r2SCAN gives the (010) face of Al4NiNd [Cmcm, no. 63] (half a layer of Al termination above Al) a direction-averaged surface stress (tensile positive) of 0.0 N/m. r2SCAN gives a dilute Mg solute in V2IrB2 [Pnnm] (remark: it replaces V; with a chemical potential of -1.17 eV for the replaced atom) a solution energy relative to the elemental solute of 0.34 eV. r2SCAN predicts that a random alloy of Cu2ZnSiSe2S2 [Pmn21] has an average copper–selenium nearest-neighbour (NN) separation of 2.41 Å, an average copper–sulfur nearest-neighbour (NN) separation of 2.29 Å, an average zinc–selenium nearest-neighbour (NN) separation of 2.46 Å, an average zinc–sulfur nearest-neighbour (NN) separation of 2.37 Å, an average silicon–selenium nearest-neighbour (NN) separation of 2.29 Å and an average silicon–sulfur nearest-neighbour (NN) separation of 2.16 Å. r2SCAN gives a complex of a substitutional zirconium impurity at the aluminum site and a substitutional zirconium impurity at the aluminum site (Zr$_{\mathrm{Al}}$–Zr$_{\mathrm{Al}}$) in corundum (Al$_2$O$_3$) a (2+/+) double donor level above the valence band of 4.08 eV, a (+/0) donor level above the valence band of 4.79 eV, a (0/-) acceptor level above the valence band of 5.79 eV and a (-/2-) double acceptor level above the valence band of 6.96 eV. r2SCAN+rVV10 gives a random solid solution of Hf$_x$Mo$_{1-x}$S$_2$ (x = 0.762) [P-3m1] a V/N of 21.5 Å^3/atom. r2SCAN gives a complex of a silicon-on-nitrogen antisite and a substitutional boron impurity at the silicon site (Si$_{\mathrm{N}}$–B$_{\mathrm{Si}}$) in beta-Si$_3$N$_4$ [P6$_3$/m] (remark: B_Si–Si_N can rearrange into a lower defect) a (2+/+) double donor level above the valence band of 0.84 eV. HSE06 gives a complex of a substitutional nitrogen impurity at the oxygen site and a substitutional chlorine impurity at the oxygen site (N$_{\mathrm{O}}$–Cl$_{\mathrm{O}}$) in monoclinic ZrO$_2$ (remark: Cl_O–N_O(+6) may not be converged; Cl_O–N_O(+5) may not be converged) a (6+/5+) transition level above the valence band of 0.84 eV and a (6+/5+) transition level below the conduction band of 4.37 eV. r2SCAN predicts that the (001) Ni$_5$Co surface [P4/mmm] (Ni-terminated, with Ni, Ni and Co beneath and, on the other side, Ni-terminated, with Ni and Co beneath) has a mean specific surface energy of 2.60 J m-2 and a tensile surface stress averaged over both faces and all in-plane directions of 2.5 N/m. r2SCAN+rVV10 gives Ba2Ni2Zn [R-3m] an exfoliation energy of 36.9 meV/Å², an exfoliation energy of 114 meV/atom, an exfoliation energy relative to a lower-energy bulk stacking of 38.0 meV/Å², a monolayer work function of 2.51 eV and a monolayer thickness between outermost atomic centers of 4.94 Å. r2SCAN+rVV10 with HSE06 band edges predicts that hydrogen in an interstitial position (H$_{\mathrm{i}}$) in 2H β-GaSe has a (+/-) transition level above the valence band of 0.78 eV and a (+/-) transition level below the conduction band of 1.10 eV. DD-RSH-CAM predicts that an oxygen monovacancy (V$_{\mathrm{O}}$) in ScY$_3$O$_6$ [Cmc2$_1$] (site 8b, x/a = 0.16, y/b = 0.01, z/c = 0.27) has a (2+/+) double donor level above the valence band of 4.40 eV, a (2+/+) double donor level below the conduction band of 2.37 eV, a (+/0) donor level above the valence band of 5.12 eV, a (+/0) donor level below the conduction band of 1.66 eV, a (0/-) acceptor level above the valence band of 5.94 eV and a (0/-) acceptor level below the conduction band of 0.84 eV. r2SCAN with HSE06 band edges gives Zr on Bi's site in Bi2Pt2O7 [Fd-3m] (in equilibrium with the phases into which the crystal would decompose) (remark: further charges may be stable) a formation energy (charge +1, Fermi level at VBM) of -0.22 eV.